DFT results

Crystal; Symmetry; Functional; Mean distance d_avg of the 3 nearest atoms from the Li site [angstrom]
monoclinic lithium tin hydride (LiSnH); P2₁/m; DFT (PBEsol); 2.160